Simulation summary

crystal, case, method, remark, distance from W to its nearest bonded Cl neighbour [Å], maximum bond distance r_max(W–Cl) [Å], shortest adsorbate–surface W–Si distance [Å], maximum W–Si bond distance to the substrate [Å], shortest adsorbate–surface W–Ti distance [Å], maximum W–Ti bond distance to the substrate [Å]
"bare, unpassivated (001) surface of the C54 polymorph of TiSi₂", "W atom (in Cl3W; bonded to 3 Cl, and to 2 Si and 2 Ti of the surface) of reacted WCl6 (split into Cl3W (on Si and Ti) and 3 × Cl (on Ti)), θ = 0.64 nm⁻²", r2SCAN+rVV10, "the thin slab distorts; the surface is metastable, as it has a lower form; other products may be lower", 2.32, 2.40, 2.35, 2.45, 2.96, 3.05